DFT results

When one Xe atom in OSG network (SiCOH) of composition Si27C18O45H54 with 1.5 silicon atoms per CH3 group (at rest in the deepest energy well of a single cell, centered 3.21 Å from the closest atom of the undisturbed matrix, with a closest contact of 3.30 Å between Xe and H) is calculated with r2SCAN+rVV10 (remark: the glass is a bond-switching model), the highest harmonic vibrational wavenumber of the guest in the rigid glass is 30 cm⁻¹, the 2nd largest harmonic wavenumber of the guest species with the host immobilized is 30 cm⁻¹ and the 3rd highest harmonic eigenfrequency of the guest with the glass immobilised is 20 cm⁻¹.

When one HF molecule in OSG (SiCOH) with a Si-CH2-Si to Si-O-Si ratio of 1:3 (Si32C16O48H32 cell) (guest at the transition state in a single cell's bottleneck, centred 2.26 Å from the closest atom of the undisturbed network, shortest nonbonded contact H···H = 1.99 Å) is calculated with r2SCAN+rVV10 (remark: the glass is a bond-switching model), the highest harmonic vibrational wavenumber of the guest in the rigid glass is 3910 cm⁻¹, the 2nd largest harmonic wavenumber of the guest species with the host immobilized is 500 cm⁻¹, the 3rd highest harmonic eigenfrequency of the guest with the glass immobilised is 150 cm⁻¹, the 4th highest harmonic normal-mode frequency of the gas species with the glass network fixed is 120 cm⁻¹ and the 5th highest harmonic normal-mode frequency of the gas species with the glass network fixed is 80 cm⁻¹.